Ge3Si [Pmc21], As substituting for Ge (site 3 of 3), 1 in 24; r2SCAN; substitution energy 0.6 eV
orthorhombic CaGeO3 perovskite, point defect Sn_Ca, 1 out of 8; r2SCAN; lattice constant a 5.295 Å; lattice constant b 7.476 Å; lattice constant c 5.288 Å; mean distance from the doped site to its 8 nearest neighbours 2.583 Å; change in volume per atom 1.066 %
RuIr2Co2, slab cut parallel to the (0001) plane, ≈10-Å-thick layer, indices in the ordered crystal's lattice basis; HSE06; theoretical band gap 0.0 eV
Ga6N5As [Cm], point defect v_Ga (q = 0) (site 5 of 6), 24-atom host supercell; r2SCAN; largest shift of a host atom 1.855 Å